Computed values

Q: What does hybrid DFT (HSE06) give for an arsenic-on-nitrogen substitution in wurtzite gallium nitride (charge +1, spin 1/2, about C1 symmetry, nucleus: As with 4 Ga at 2.28 to 2.36 Å, part of the defect and with the most spin) (remark: the isotropic part lacks core polarization; in a test radical the isotropic part was over 25% off the all-electron value)?
A: The smallest-magnitude principal value of the ⁷⁵As hyperfine tensor is -203 MHz, the arsenic-75 hyperfine tensor eigenvalue with the middle absolute value is -206 MHz and the ⁷⁵As principal hyperfine coupling constant of largest magnitude is 302 MHz.

Q: What does r2SCAN on r2SCAN+rVV10 geometries give for a Hf atom (in Cl3Hf; bonded to 3 Cl, and to N of the surface) of the adsorbed product of the step HfCl4 → HfCl3* + Cl* on TiN(100) (clean surface) (0.86 nm⁻² coverage) (remark: the program warned about the relaxation's electronic state; the product may have lower forms)?
A: The ground-state Bader charge of Hf is 2.03 e, the net Bader charge of the core-ionized hafnium atom, core-hole charge included is 1.69 e and the Bader electron gain ΔN of the adsorbate in response to core ionization (overestimates the transferred charge) is 1.21.

Q: What does transition-state theory on PBEsol with r2SCAN+rVV10's prefactor give for an individual Cl atom on the (111) surface of Ir (remark: the same calculation in r2SCAN+rVV10 missed its lab check on barriers)?
A: The site-to-site jump frequency per path along the easiest direction at 25 °C is 8.4e+09 s⁻¹, the site-to-site jump frequency per path along the easiest direction at 100 °C is 2.9e+10 s⁻¹ and the site-to-site jump frequency per path along the easiest direction at 250 °C is 1.2e+11 s⁻¹.

Q: What does harmonic transition-state theory on r2SCAN+rVV10//rev-vdW-DF2 give for the splitting of SiH3SiH2SiH2* into SiH2SiH2* and SiH3* on the NiSi2(111) surface with silicon as the outermost layer (remark: the same calculation in rev-vdW-DF2 missed its lab check on barriers)?
A: The log10 k_fwd (s⁻¹) at 200 °C is 3.3, the log10 k_fwd (s⁻¹) at 300 °C is 4.8, the log10 k_fwd (s⁻¹) at 400 °C is 5.9 and the log10 of the reverse rate coefficient in s⁻¹ per surface site at 300 °C, for unit coverages of the reacting species is -4.3.

Q: What does DFT (r2SCAN) give for wurtzite GaN with Mg on 16.7% of the cation sites and Ti on 16.7% of the cation sites ((0001) film at 0% biaxial strain, one quasi-random Ga32Mg8Ti8N48 cell, single domain) (remark: the same calculation in r2SCAN+rVV10 missed its lab check)?
A: The effective thin-film piezoelectric coefficient d33,f (substrate-clamped, along the surface normal) is 3.71 pm/V.

Q: What does DFT-PBEsol give for the band of the Si-O stretch of OH bonded to Si (mixed with the motion of the slab's own bonds; 3 modes per cell) at the reacting site before the step O-H* + SiH3(NiPr2) → O-SiH3* + HNiPr2 on amorphous SiO2 slab bearing 4.1 OH per square nanometer of surface (simulation cell of 1.5 nm²) (remark: not checked against measurements; one small patch, and a learned potential made the glass; rough, from few k-points)?
A: The infrared intensity per cell, sum of the two in-plane polarizations is 300 km/mol.

Task: estimate the RPBE ΔSCF on r2SCAN+rVV10 geometries result for an I atom (bonded to Hf, and to Ti of the surface; one of 4 alike) of intact adsorbed HfI4 on TiSi2(001) (Strukturbericht C54, clean surface) (0.64 nm⁻² coverage) (remark: not checked against measurements; the thin slab distorts; the surface is metastable, as it has a lower form).
Answer: I 3d5/2 binding energy shift relative to I bonded to Hf in gas-phase HfI4 (work function of the adsorbate-free surface added) -2.79 eV

Task: estimate the rev-vdW-DF2 result for the band of the Ge-F stretch of F bonded to Ge (6 modes per cell) on fluorinated rutile GeO2(110), with 5.6 terminal F and 5.6 bridging F per nm² (simulation cell of 1.1 nm²) (remark: such values missed their lab check in r2SCAN+rVV10).
Answer: harmonic vibrational frequency (intensity-weighted average) 706 cm-1

Task: estimate the r2SCAN ΔSCF on HSE06+D3(BJ) geometries result for a Hf atom (bonded to 7 O at 2.07 to 2.36 Å; 6.6 Å into the amorphous HfO2 from the interface) in a stack of amorphous HfO2 film on a monolayer of WSe2 (remark: atoms' shifts narrowly missed their lab check; one small model of the interface; the frozen core made Hf's shifts 21% too large in test molecules).
Answer: ΔE_B(Hf 4f) referenced to the average line position inside the a-HfO2 layer 0.22 eV

Task: estimate the rev-vdW-DF2 result for the reaction Ru(EtCp)2* + O* → Ru(cyclo[C(CHCH3)CHCHCHCH])(EtCp)* + OH* on Ru(10-11) (remark: a lower path, on which other bonds change too, may exist; the barrier may be too low, as DFT didn't follow the whole path).
Answer: breaking C-H bond distance at the TS 1.74 Å, d_TS(H-O), forming bond 1.04 Å, imaginary frequency of the transition state (magnitude, rigid slab) 95 cm-1, net charge on the adsorbate at the saddle point (Bader partitioning) -0.84 e and ΔZPE‡ (forward) -0.13 eV

Task: estimate the r2SCAN-D4//ωB97X-D3(BJ) result for ion-pair production in the gas phase (e + IrF6 → IrF5⁺ + F⁻ + e) (remark: not checked against measurements).
Answer: thermochemical threshold E_th(0 K) 11.86 eV

Q: What does r2SCAN+rVV10 give for a neutral Sn atom on Si's site in clean Si(001)-(2×1) under −1.5% biaxial strain (surface supercell of 2.29 nm²)?
A: The average bond length between Sn in the outermost atomic layer and its host neighbors is 2.67 Å, the average bond length between Sn in the second atomic layer and its host neighbors is 2.58 Å, the mean length of the Sn atom's bonds to the host (in the third atomic layer (between the dimer rows)) is 2.54 Å, the mean length of the Sn atom's bonds to the host (in the third atomic layer (under a dimer row)) is 2.74 Å, the mean length of the Sn atom's bonds to the host (in the fourth atomic layer (between the dimer rows)) is 2.54 Å and the mean length of the Sn atom's bonds to the host (in the fourth atomic layer (under a dimer row)) is 2.52 Å.

Task: estimate the PBE0-D3(BJ)//ωB97X-D3(BJ) result for gaseous SiF2Cl (name: chlorodifluorosilyl radical).
Answer: IE_ad 8.67 eV

Task: estimate the r2SCAN+rVV10//rev-vdW-DF2 result for CCN(ads) → CN(ads) + C(ads) on Al-terminated Al3Ta(110) (remark: the same calculation in rev-vdW-DF2 missed its lab check; the saddle has no imaginary mode on a rigid slab; the barrier may be too low, as DFT didn't follow the whole path).
Answer: activation energy from the adsorbed reactant 2.15 eV

Q: What does r2SCAN+rVV10 with spin–orbit coupling give for an adatom of Al on free-standing monolayer InSe (remark: a shallow level, mostly set by the cell's size; depends on the cell's size; the same atoms are lower as another defect; such values missed their lab check)?
A: The ε(+/0) − E_v is 1.69 eV, the E_c − ε(+/0) is 0.36 eV and the (+1/0) transition level referenced to vacuum is -4.55 eV.

Task: estimate the r2SCAN-D4//PBE0-D3(BJ) result for the gas-phase reaction Zr(iPr)4 → ZrH(iPr)3 + propene (remark: not checked against measurements).
Answer: ΔH_298K for the reaction 103.1 kJ/mol

Task: estimate the r2SCAN+rVV10//rev-vdW-DF2 result for SiBrI2* → SiI2* + Br* on Si-terminated TiSi(210) (b < c < a) (remark: the same calculation in rev-vdW-DF2 missed its lab check; no saddle was found on the path).
Answer: ΔE_max of the proposed path vs. adsorbed reactant 0.03 eV

Task: estimate the r2SCAN+rVV10 result for the reaction SiCl2(g) + Cl* → SiCl3* (insertion in a surface bond) at a surface Si atom that is rebonded to a step on Cl-covered Si(001)-2×1 with rebonded SB steps (4.73 nm² cell).
Answer: ZPE shift of the forward reaction barrier, from the adsorbed state -0.02 eV, zero-point vibrational energy (ZPVE) correction to the TS energy, relative to the separated reactants 0.02 eV, change in zero-point energy on adsorption, before reaction 0.04 eV and zero-point correction to ΔE_rxn, from the separated reactants to the product 0.06 eV

Q: What does r2SCAN+rVV10 give for wurtzite AlN with Si on 6.25% of the cation sites and compensating vacancies on 2.08% of the cation sites ((0001) film at -2% biaxial strain, one quasi-random Al44Si3N48 cell)?
A: The mean Born effective charge of Al, ⊥ c is 2.54 e, the average Born effective charge of Al along the c axis is 2.68 e, the mean Born effective charge of Si, ⊥ c is 3.06 e, the average Born effective charge of Si along the c axis is 3.16 e, the mean Born effective charge of N, ⊥ c is -2.52 e and the average Born effective charge of N along the c axis is -2.65 e.

Task: estimate the r2SCAN + Boltzmann transport with a constant mean free path result for Ca5Cu2Cd in No. 140 (structure optimized with r2SCAN) (remark: this method missed its lab check; a component's sign depends on the scattering that is assumed; the bands' parts of the mean Hall coefficient nearly cancel, so unequal scattering could change even its sign).
Answer: ordinary Hall coefficient for B ∥ a and ω_cτ ≪ 1 at 295 K (R_H < 0 for electrons) -0.771 ×10⁻¹⁰ m³/C, weak-field ordinary Hall constant at 295 K for a c-axis field (positive if hole-like) 0.527 ×10⁻¹⁰ m³/C and directionally averaged low-field Hall coefficient R_0 at T = 295 K -0.338 ×10⁻¹⁰ m³/C

Q: What does r2SCAN-D4//PBE0-D3(BJ) give for the gas-phase reaction ZrCp2Me2 + H2O → ZrCp2Me(OH) + CH4 (remark: not checked against measurements; the barrier from the reactants' complex may be much higher)?
A: The ΔH‡ (298 K), one step, relative to separated reactants is 8.4 kJ/mol.

Task: estimate the rev-vdW-DF2//r2SCAN+rVV10 result for (diisopropylamino)silane adsorbed on a full inhibitor layer of butanethiol (bound by BuSH → C4H9S* + ½ H2; 6.1 per nm²), less one molecule per cell, on clean Cu(111) surface (supercell area of 1.48 nm²) (remark: not checked against measurements).
Answer: non-dissociative adsorption energy (negative if bound) -0.47 eV

Task: estimate the scalar-relativistic r2SCAN result for a single gas-phase pair of neutral Al and Ti atoms (lowest electronic state found, positive when Ti carries the partial positive charge).
Answer: dipole moment μ at an interatomic distance of 1 Å 2.19 D, dipole moment μ at an interatomic distance of 1.1 Å 3.24 D, dipole moment μ at an interatomic distance of 1.2 Å 3.55 D, dipole moment μ at an interatomic distance of 1.3 Å 3.89 D, dipole moment μ at an interatomic distance of 1.4 Å 4.18 D and dipole moment μ at an interatomic distance of 1.5 Å 1.69 D

Task: estimate the rev-vdW-DF2//r2SCAN+rVV10 result for the reaction aniline → C6H6N* + H* (by C-H scission) on clean NiSi(010) facet (space group No. 62 in the Pnma setting, shortest lattice vector b) (supercell area of 1.13 nm²) (remark: not checked against measurements; the slab has a lower form).
Answer: energy of the adsorbed products relative to the separated reactants -1.78 eV